Simulation summary

When interstitial Mo in amorphous In2O3 (in charge state +6, mean value across supercells) is calculated with HSE06 on r2SCAN geometries (remark: not checked against measurements; a learned potential made the glass; a saddle is unconfirmed; a lower path may be missing), the effective migration barrier over 10 Å, measured from the lowest site is 5.27 eV.

We ran PBEsol on r2SCAN geometries on interstitial Mg in amorphous AlN (in charge state +2, mean value across supercells) (remark: not checked against measurements; a learned potential made the glass) and found that its effective migration barrier over 10 Å, measured from the lowest site is 2.64 eV.

When interstitial Cu in amorphous TiSi2O6 (in charge state +1, mean value across supercells) is calculated with DD-PBE0 on r2SCAN geometries (remark: not checked against measurements; a learned potential made the glass), the effective migration barrier over 10 Å, measured from the lowest site is 0.86 eV.

When interstitial Mg in amorphous Al2O3 (in charge state +2, mean value across supercells) is calculated with DD-PBE0 on r2SCAN geometries (remark: not checked against measurements; a learned potential made the glass; a lower path may be missing), the effective migration barrier over 10 Å, measured from the lowest site is 2.94 eV.

When interstitial Li in amorphous ZrSiO4 (in charge state +1, mean value across supercells) is calculated with PBEsol on r2SCAN geometries (remark: not checked against measurements; a learned potential made the glass), the effective migration barrier over 10 Å, measured from the lowest site is 0.97 eV.

We ran PBEsol on r2SCAN geometries on cesium interstitial in hydrogenated SiCN glass, 39 at.% hydrogen (in charge state +1, mean value across supercells) (remark: not checked against measurements; the glass is a bond-switching model) and found that its effective migration barrier over 10 Å, measured from the lowest site is 0.93 eV.

We ran r2SCAN+rVV10 on r2SCAN geometries on one La interstitial in FSG (SiOF) with 7% F (in charge state +1, mean value across supercells) (remark: not checked against measurements; the glass is a bond-switching model; charge or spin leaves the guest in some cells; a lower path may be missing) and found that its effective migration barrier over 10 Å, measured from the lowest site is 2.26 eV.

We ran HSE06 on r2SCAN geometries on interstitial Be in amorphous SiO2 (in charge state 0, mean value across supercells) (remark: not checked against measurements; a learned potential made the glass; an electronic state is unsure; a lower path may be missing) and found that its effective migration barrier over 10 Å, measured from the lowest site is 4.00 eV.